## Y(0001)/VSi-terminated V$_3$Si(001) interface
r2SCAN+rVV10 results
work of interfacial separation per unit area: 3.33 J m-2
W$_{adh}$ (upper limit 2 × metal surface energy): 2.42 J m-2
contact angle θ: 0 deg
vertical distance across the interface: 2.28 angstrom

## CuBr(110) [F-43m]/ZnSnP$_2$(110) [I-42d]
r2SCAN+rVV10 results
interface separation work (W$_{sep}$): 1.09 J m-2
d$_{min}$ across the interface: 2.17 angstrom
dipole-induced energy shift at the interface: 0.06 eV

## CuZn(110)/baddeleyite-structured ZrO$_2$(001) interface
r2SCAN+rVV10 with HSE06 band edges results
Schottky barrier Φ$_n$: 1.19 eV

## LaCd(110) [Pm-3m]/InGaO$_3$(11-20) [P6$_3$/mmc]
r2SCAN+rVV10 results
minimum atom–atom distance between film and substrate: 2.21 angstrom
dipole-induced potential shift at the interface: -0.37 eV

## Im-3m V(110) on Ia-3 La2O3(110)
r2SCAN+rVV10 with HSE06 band edges results
remark: this method failed a lab check: a barrier's change between two metals on one substrate
Schottky barrier Φ$_n$: 0.74 eV
Schottky barrier Φ$_p$: 4.17 eV

## Rb$_2$Se$_3$(010) [Cmc2$_1$]/Co$_3$O$_4$(100) [Fd-3m]
r2SCAN+rVV10 results
interface separation energy: 0.94 J m-2
minimum atom–atom distance between film and substrate: 2.36 angstrom
dipole-induced potential shift at the interface: -3.24 eV

## Hf$_5$Si$_3$ deposited on Si(001), with Er segregated at the interface
r2SCAN with HSE06 band edges results
remark: this method failed its lab check; 4f levels left out
Schottky barrier Φ$_n$: 0.29 eV
Schottky barrier Φ$_p$: 0.83 eV

## Si(001)/PtSi(001) heterointerface with In atoms occupying Si sites, impurity sheet density 0.84×10¹⁴ cm⁻²
r²SCAN results
remark: an idealized interface; this method failed its lab check
energy change on moving the impurity from bulk silicon to the interface: -1.79 eV
impurity segregation energy (interface minus bulk PtSi): -0.53 eV
solute partitioning energy from silicon into PtSi: -1.25 eV

## Fe(110)/tetragonal zirconia-structured ZrO$_2$(101) interface
r2SCAN+rVV10 with HSE06 band edges results
Schottky barrier Φ$_n$: 1.72 eV

## Si(001)/Pt$_2$Si(001) heterointerface with Al atoms occupying Si sites, impurity sheet density 1.69×10¹⁴ cm⁻²
r²SCAN results
remark: an idealized interface; this method failed its lab check
change in n-type Schottky barrier height (doped − undoped): 0.20 eV

## ScRh$_3$(110) [Pm-3m]/Mg$_2$Si(111) [Fm-3m]
r2SCAN+rVV10 results
remark: this method failed a lab check: work of separation
interface separation energy: 3.43 J m-2

## crystalline TaC on top of a-HfO$_2$
r²SCAN results
remark: a learned potential made the glass
Φ$_m$ of the separated electrode: 3.521 eV
unrelaxed W$_{ad}$: 1.930 J m-2

## SiO$_2$/Si(001) abrupt interface with La substituted for Si, impurity sheet density 1.69×10¹⁴ cm⁻²
HSE results
remark: a lone dopant may differ; an idealized interface; this method failed its lab check
energy change on moving the impurity from bulk silicon to the interface: -2.24 eV

## a-Si$_{0.6}$P$_{0.4}$O$_{2.2}$ gate dielectric on monolayer WS$_2$
dielectric-dependent PBE0 results
remark: a learned potential made the glass; this method failed its lab check
calculated E$_g$,ins: 9.756 eV

## CdGeAs$_2$(101) [I-42d]/CdSnP$_2$(101) [I-42d] junction, lattice match 2
r2SCAN+rVV10 with dielectric-dependent hybrid r2SCAN band edges results
remark: not checked against measurements
valence band offset E$_v$(CdGeAs$_2$) − E$_v$(CdSnP$_2$): 0.40 eV
conduction band offset E$_c$(CdGeAs$_2$) − E$_c$(CdSnP$_2$): -0.43 eV

## TiN(001)/RuSi(110) interface
r2SCAN+rVV10 results
work of interfacial separation per unit area: 1.71 J m-2
W$_{adh}$ (upper limit 2 × metal surface energy): 1.71 J m-2
contact angle θ: 92 deg
vertical distance across the interface: 2.34 angstrom